{"formula": "Mn3Ir2Pt10Ga", "sg": "Pmm2", "case": "distant pair", "xc": "PBEsol+DMFT", "max. long-lived d moment (PM state) [μ_B]": 3.828, "max. instantaneous d moment [μ_B]": 3.956}
{"formula": "K3Na3Pt3SbTe5", "sg": "P1", "case": "distant pair", "xc": "PET-OMat-S+D3(BJ) (machine-learned potential)", "defect pairing energy (negative when pairing is favourable) [eV]": -0.027}
{"formula": "MgO", "sg": "P63mc", "case": "(11-20) surface, 8.1 Å film", "xc": "HSE03", "VBM depth below vacuum [eV]": 6.34, "experiment": "MgO (Fm-3m): ionisation energy = 6.7 eV (MIES)"}
{"formula": "PtPd3Au2", "sg": "P4/mmm", "xc": "EAM (force field)", "shear modulus (VRH average) [GPa]": 44.28, "E_Hill [GPa]": 123.5, "elastic tensor component C11 [GPa]": 284.6, "elastic tensor component C12 [GPa]": 141.9, "elastic tensor component C13 [GPa]": 173.5, "elastic tensor component C33 [GPa]": 217.3}
{"formula": "AlVO4", "sg": "Cmcm", "xc": "PET-OMat-S (machine-learned potential)", "wavenumber of the lowest-lying optical phonon at the Brillouin zone centre (negative if imaginary) [cm⁻¹]": 196.8}
{"formula": "LaNiCu11", "sg": "P-1", "xc": "mBEEF", "N(E) within ~0.4 eV of EF [states/eV per atom]": 0.354}
{"formula": "FrBrCl3", "sg": "P1", "case": "neutral Br-on-Cl antisite (site 4 of 6), 30-atom cell, from the pure elements", "xc": "optB86b-vdW", "remark": "doubtful: it includes the strain energy of another functional's geometry", "formation energy [eV]": -0.15}
{"formula": "BaLa2Co(11-20) surface", "sg": "R3m", "case": "6.1 Å thick film", "xc": "HSEsol", "E_vac − EF [eV]": 2.28}
{"formula": "Ga5PAs3Sb", "sg": "R3m", "xc": "PET-OMat-S (machine-learned potential)", "elastic tensor component C44 [GPa]": 32.94, "νH": 0.241, "hardness (Vickers, empirical estimate) [GPa]": 5.444, "vL (polycrystal) [km/s]": 4.623, "transverse acoustic velocity vT in polycrystalline form [km/s]": 2.702, "Debye temperature derived from elastic moduli [K]": 307.5}
{"formula": "BaAl2Se4", "sg": "Cccm", "xc": "PET-MAD-S 1.6 (machine-learned potential)", "incompressibility [GPa]": 30}
{"formula": "Sr2SnO2S2(010) surface", "sg": "C2/m", "case": "7.6 Å thick film", "xc": "HSE06", "theoretical E_gap [eV]": 3.12}
{"formula": "Zr4MoIn3", "sg": "P4/mmm", "case": "neutral point defect V(Zr) (12-fold site), simulation box of 32 atoms", "xc": "HSE06", "N(E) within ~0.4 eV of EF [states/eV per atom]": 0.426}